Simulation summary

NbV2Si (space group Ama2) / PET-MAD-S 1.6 (machine-learned potential) / energy of formation -0.44 eV/atom
Ir2RuNb (space group P4/mmm) / optB88-vdW / lowest optical phonon at the zone centre (negative if imaginary) 119.6 cm⁻¹
FeRh4 (space group R-3m) / PBEsol / volume 13.1 Å³/atom
Pt7Ge2Si2 (space group P3m1) / PET-MAD-S 1.6 (machine-learned potential) / energy of formation -0.36 eV/atom
Be3Zn4S6Se (space group R3m) / PET-OMat-S (machine-learned potential) / energy of formation -0.85 eV/atom
C10H9NO2 (space group P21), at 1 GPa / r²SCAN+D3(BJ) (remark: doubtful: two programs disagree under rVV10) / lattice constant b 4.122 Å / change in volume -6.679 %
NaCd2InS4 (space group Pmm2) / HSE06 / onset of strong absorption (10 per μm) 3.189 eV / reflectance at 589 nm 17.04 % / refractive index at 589 nm 2.403 / extinction coefficient at 589 nm 0.081 / refractive index at 193 nm 2.409 / extinction coefficient at 193 nm 1.229
CuNi4Pt3 (space group I4/mmm) / EAM (force field) (remark: without LO-TO splitting) / top optical phonon 266 cm-1